{"formula": "hexagonal P3 Sc7 (10-10) surface", "sg": "P63mc, No. 186", "case": "Sc-terminated, with 2 Sc beneath", "xc": "r2SCAN", "specific surface energy [J m-2]": 1.38}
{"formula": "monoclinic Ag1 Cu1 F6 In1 (001) surface", "sg": "C2/c, No. 15", "case": "terminated by a half-occupied layer of Ag, with F beneath", "xc": "r2SCAN", "specific surface energy [J m-2]": 0.28}
{"formula": "orthorhombic Cd2 Cs5 Tl11 (010) surface", "sg": "Amm2, No. 38", "case": "terminated by 2 Cs, with 2 Tl beneath", "xc": "r2SCAN", "specific surface energy [J m-2]": 0.23}
{"formula": "trigonal rubidium hexafluorozirconate (01-11) surface", "sg": "P-3m1, No. 164", "case": "terminated by 2 F, with F beneath", "xc": "r2SCAN", "specific surface energy [J m-2]": 0.19}
{"formula": "orthorhombic SrPbO3", "sg": "Pnma", "case": "(100) surface, ending in 2 O over SrO", "xc": "r2SCAN", "specific surface energy [J m-2]": 1.04}
{"formula": "orthorhombic manganese orthogermanate (110) surface", "sg": "Pnma, No. 62", "case": "terminated by 2 O, with GeO beneath", "xc": "r2SCAN+U", "specific surface energy [J m-2]": 1.34}
{"formula": "hexagonal Al3 Th1 (10-11) surface", "sg": "P63/mmc, No. 194", "case": "terminated by 2 Al, with Th beneath", "xc": "r2SCAN", "specific surface energy [J m-2]": 1.32}
{"formula": "A15 Nb3Si (100) surface", "case": "terminated by a half-occupied layer of Nb, with Nb2Si beneath", "xc": "r2SCAN", "specific surface energy [J m-2]": 2.30}
{"formula": "Dy2Ni2Al", "sg": "Immm", "case": "(001) surface, ending in Dy over Ni2Al", "xc": "r2SCAN", "specific surface energy [J m-2]": 1.28}
{"formula": "cubic In7 Pd3 (111) surface", "sg": "Im-3m, No. 229", "case": "In-terminated, with Pd3In3 beneath", "xc": "r2SCAN", "specific surface energy [J m-2]": 0.83}
{"formula": "CaCu2Ge2", "sg": "I4/mmm", "case": "(101) surface, ending in half a plane of Ca over Cu", "xc": "r2SCAN", "specific surface energy [J m-2]": 1.13}
{"formula": "Sm3MnGaS7", "sg": "P63", "case": "(11-20) surface, ending in Sm over SmS2", "xc": "r2SCAN", "specific surface energy [J m-2]": 0.82}
{"formula": "GaAlO2", "sg": "R-3m", "case": "(01-12) surface, ending in O over GaAl", "xc": "r2SCAN", "specific surface energy [J m-2]": 1.43}
{"formula": "tetragonal lanthanum platinum borocarbide (101) surface", "sg": "I4/mmm, No. 139", "case": "terminated by a half-occupied layer of La, with Pt beneath", "xc": "r2SCAN", "specific surface energy [J m-2]": 1.54}
{"formula": "tetragonal Al1 Au1 V1 (101) surface", "sg": "P4/nmm, No. 129", "case": "Au-terminated, with V beneath", "xc": "r2SCAN", "specific surface energy [J m-2]": 1.81}
{"formula": "β-lithium orthotantalate (010) surface", "sg": "C2/c, No. 15", "case": "Li3O3-terminated, with TaO beneath", "xc": "r2SCAN", "specific surface energy [J m-2]": 0.74}
{"formula": "trigonal La2 S2 Te1 (0001) surface", "sg": "P-3m1, No. 164", "case": "S-terminated, with La beneath", "xc": "r2SCAN+rVV10", "specific surface energy [J m-2]": 0.61}
{"formula": "monoclinic Al1 Ba2 O5 Y1 (10-1) surface", "sg": "P21/c, No. 14", "case": "terminated by a half-occupied layer of Ba, with Ba, O, O, YO2, Al2O2, YO2, O, O, Ba and 2 Ba beneath", "xc": "r2SCAN", "specific surface energy [J m-2]": 0.95}
{"formula": "bismite (bismuth trioxide)", "case": "(10-1) surface, terminated by Bi (out of BiO), with O (out of BiO) and Bi beneath", "xc": "r2SCAN", "specific surface energy [J m-2]": 0.41}
{"formula": "Ru2VGa", "sg": "Fm-3m", "case": "(111) surface, ending in half a plane of Ga over Ru", "xc": "r2SCAN", "specific surface energy [J m-2]": 3.21}
{"formula": "PbSnTe2", "sg": "R-3m", "case": "(10-14) surface, ending in PbSnTe2 over PbSnTe2", "xc": "r2SCAN+rVV10", "specific surface energy [J m-2]": 0.34}
{"formula": "anorpiment (diarsenic trisulfide)", "case": "(011) surface, S-terminated, with S, As, As and S beneath", "xc": "r2SCAN+rVV10", "specific surface energy [J m-2]": 0.32}
{"formula": "triclinic Bi2 Ca1 F12 (001) surface", "sg": "P-1, No. 2", "case": "F-terminated, with F and BiF beneath", "xc": "r2SCAN+rVV10", "specific surface energy [J m-2]": 0.16}
{"formula": "Nb3In", "sg": "Pm-3n", "case": "(110) surface, ending in half a plane of In over Nb", "xc": "r2SCAN", "specific surface energy [J m-2]": 2.16}